DFT results

According to PW91, a 2D form of SnGeBi4Te8 (C2/m, #12) (2-layer) has a calculated smallest direct gap of 0.626 eV.
At the HSE06 hybrid DFT level, CoNiFe14N4 (I4/mmm, #139) shows a net magnetic moment of 2.10 μB per atom.